First-principles data

1. wurtzite InP (P63mc), P vacancy, in the growth that favours it most: r2SCAN+rVV10 with HSE06 band edges (remark: further charges may be stable) formation energy with Fermi level in mid gap 2.07 eV
2. KCuZrS3 (Cmcm, #63), missing K atom (v_K): DD-RSH-CAM transition level above valence band (0/-1) 0.01 eV, transition level below conduction band (0/-1) 1.90 eV
3. Ca4(CN2)N2 (Pnma), Na on Ca's site, site 4c at 0.38 0.25 0.88: r2SCAN with HSE06 band edges unpaired electrons (charge +2) 1, unpaired electrons (charge 0) 1, unpaired electrons (charge -1) 0.00
4. RhPb (P6/mmm), (10-10) surface, ending in half a plane of RhPb over Pb: r²SCAN surface energy 1.02 J/m²
5. CuAu-I ordered InGaAs2 (P-4m2), Sn on In's site next to Zn on Ga's site, an ordered alloy: HSE (remark: shallow levels aren't counted) only stable charge 0 e
6. Sr3In2P4 (Pnnm, #58), neutral missing Sr atom (v_Sr), at (0.29, 0.2, 0), Wyckoff 4g, in the Sr-rich regime: r2SCAN+rVV10 unrelaxed formation energy 5.31 eV, change of net moment 0.0 μB
7. RbBiCr4O14 (P21/c), Sn on Bi's site: r2SCAN with HSE06 band edges unpaired electrons (charge +1) 0.00, unpaired electrons (charge 0) 1, unpaired electrons (charge -1) 0.00
8. Cs2HfF6 (P-3m1, #164), Ba on the Cs site (Ba_Cs): r2SCAN with HSE06 band edges (remark: further charges may be stable) unpaired electrons (charge +1) 0.00, unpaired electrons (charge 0) 1
9. ordered Hg0.5Cd0.5Te (010) (Cm, #8), HgCdTe2-terminated, with HgCdTe2 beneath: r2SCAN+rVV10 outer atoms move out from slab middle (Hg) -0.60 Å, outer atoms move out from slab middle (Te) 0.20 Å, outer atoms move out from slab middle (Cd) -0.61 Å
10. Fe3AlSi2 (100) (P4/mmm, #123), terminated by 3 Fe, with AlSi2 beneath: r²SCAN work function 4.44 eV
11. ScSbTe3 (Pnma), Te on Sb's site: r2SCAN+rVV10 with HSE06 band edges transition level above valence band (+1/0) 0.54 eV, transition level below conduction band (+1/0) 0.62 eV, transition level above valence band (0/-1) 0.62 eV, transition level below conduction band (0/-1) 0.53 eV
12. Pt2AuZn4 (010) (Cmmm, #65), AuZn2-terminated, with Pt beneath: r²SCAN work function 4.83 eV
13. LaZnB5O10 (10-1) (P21/c, #14), O-terminated, with O, B (out of BO2), 2 O (out of BO2), O, B, BO, Zn, B and LaO3 beneath, from the bulk band edges: r²SCAN ionization energy 7.63 eV
14. monoclinic HfO2, Sc on the Hf site (Sc_Hf): PBE0 (remark: the host may rearrange around Sc_Hf(+1)) transition level above valence band (+1/0) 0.65 eV
15. Si2(CN2)N2 (Aea2, #41), P on the N site (P_N), 8b site (0.03, 0.09, 0.06), in equilibrium with the compound's decomposition products: r2SCAN with HSE06 band edges (remark: further charges may be stable) formation energy with Fermi level at valence band top (charge +2) 1.68 eV, formation energy with Fermi level at valence band top (charge +1) 2.54 eV, formation energy with Fermi level at valence band top (charge 0) 3.72 eV
16. Sc0.5Cr0.5N (Fm-3m, #225), randomly mixed alloy: HSE theoretical band gap 1.80 eV